Compound, Space group, Method, Calculated bandgap energy [eV]
Al4GeSiAs4, "Pmn21, no. 31", HSE, 1.56